CsHS (P21/m)
functional: DFT-HSE06
density: 2.880 g/cm³
mean distance to the nearest neighbour: 1.980 Å
lattice constant a: 4.925 Å
lattice constant b: 5.405 Å
lattice constant c: 7.325 Å
β of the conventional cell: 101.0 °